DFT results

Crystal & Method & Remark & Result \\
\hline
*CH$_{3}$CC → *CH$_{2}$CC + *H over Ru(10$\bar{1}$5) & harmonic transition-state theory on optB88-vdW//rev-vdW-DF2 & the same calculation in rev-vdW-DF2 missed its lab check on barriers & log10 of the forward rate constant in s⁻¹ (200 °C) 8.6; log10 of the forward rate constant in s⁻¹ (300 °C) 9.2; log10 of the forward rate constant in s⁻¹ (400 °C) 9.7; log10 of the backward rate constant in s⁻¹ (300 °C, per site at unit coverages) 7.2 \\
elementary step *MoF$_{5}$ + *BH$_{2}$ → *MoF$_{4}$ + *BH$_{2}$F on the Mo(110) surface & harmonic transition-state theory on rev-vdW-DF2 & this method missed its lab check on barriers; the saddle is only one stage's, and another may be higher; DFT didn't follow the whole path & log10 of the forward rate constant in s⁻¹ (200 °C, per site at unit coverages) 4.1; log10 of the forward rate constant in s⁻¹ (300 °C, per site at unit coverages) 5.6; log10 of the forward rate constant in s⁻¹ (400 °C, per site at unit coverages) 6.7; log10 of the backward rate constant in s⁻¹ (300 °C, per site at unit coverages) 3.1 \\